DFT results

- Si2H6* → 2 SiH3* on Si-terminated TaSi2(10-12) with 9.2 nm⁻² of preadsorbed Cl, 1.53 nm² cell: harmonic transition-state theory on optB88-vdW//rev-vdW-DF2 (remark: the same calculation in rev-vdW-DF2 missed its lab check on clean surfaces' barriers; the surface itself rearranges; the layer rearranges into a lower form than its reference; it may split as it lands; the layer has a lower arrangement that the search missed; counts from the reactant's rearranged layer; the top may be too high, as its layer is in a higher form than the reactant's; may include a further rebuilding of the surface; the layer is metastable; only an estimate, as no saddle converged) log10 of the forward rate constant in s⁻¹ (200 °C) -21.8, log10 of the forward rate constant in s⁻¹ (300 °C) -16.4, log10 of the forward rate constant in s⁻¹ (400 °C) -12.6
- a-InGaZnO (In:Ga:Zn = 4:1:1), O atom (bonded to 3 In and 1 Zn at 1.94 to 2.22 Å), defect-free, quenched sample 5: DFT-r2SCAN (remark: such values missed their lab check; a learned potential made the glass; the sign means little, as η is near 1) quadrupole coupling C_Q of ¹⁷O 1.36 MHz, field-gradient asymmetry η 0.94